Simulation summary

With DFT (r2SCAN), we obtain for Zr₃As in #139 a calculated band gap of 0.00 eV. With DFT (r2SCAN), we obtain for CaMnGe in #129 a net magnetic moment of 0.00 μB/atom. With r²SCAN+rVV10, we obtain for Al5BiP4 in Cc a formation energy of -0.52 eV/atom. Calculations on ZnIn₂Te₄ in #121 with r²SCAN+rVV10 yield a formation energy of -0.47 eV/atom.